Simulation summary

According to HSE06 on r2SCAN geometries, a Zn atom (neighbours O at 1.92, 1.99, 1.99 and 2.11 Å; H at 1.88 Å; nearest metal Zn at 2.78 Å; 1.88 Å from the defect) at interstitial H (charge 0; as H on metal; nearest metals Zn at 1.8 Å, Zn at 1.9 Å, In at 2.5 Å, Ga at 2.8 Å and Zn at 3.4 Å) in melt-quenched amorphous InGaZnO<sub>4</sub> (quench rate 3 K/ps) (remark: a learned potential made the glass; the structure isn't a minimum in HSE06; this form is never the stable one in HSE06) has a s-like net spin within the atom's PAW radius of -0.009 electrons, a p-electron spin moment of the atom within its PAW sphere of 0.005 electrons and a n<sub>d</sub>↑ − n<sub>d</sub>↓ in the atom's PAW sphere of 0.042 electrons.